Calculated properties

Crystal & Symmetry & Method & Calculated band gap [eV] \\
\hline
ZnBeO2 & No. 122 & HSE06 & 4.61 \\
tetragonal zircon BiVO4 & I41/amd & HSE06 & 3.74 \\
Sc13Hf15N29 & Cm & r2SCAN+rVV10 & 0.00 \\
CdPdSn2O6 & Cmmm & r2SCAN+rVV10 & 0.19 \\
SrAlGeN3 & No. 9 & HSE06 & 4.27 \\
LiBi3O8 & P21/c & r2SCAN & 0.24 \\
Ba4Pb3TiO12 & No. 229 & HSE06 & 1.56 \\
SrCaBiTaO6 & No. 4 & HSE06 & 4.70 \\